DFT results

According to OFR2, tetragonal SnRb$_{2}$Cl$_{4}$I$_{2}$ (#139) has an atomic volume of 32.8 Å³ per atom.
At the TM level, orthorhombic NbTi$_{3}$CN$_{3}$ (#38) shows an atomic volume of 10.0 Å³ per atom.
According to PBEsol, orthorhombic Ni$_{6}$PdPt$_{2}$Fe$_{3}$ (#25) (at 10 GPa) has a total magnetic moment per atom of 1.13 μB per atom.
At the PBEsol level, tetragonal SnMn$_{2}$YSi (#107) (+2% uniaxial strain along [110], other dimensions held) shows a total magnetic moment per atom of 0.00 μB per atom.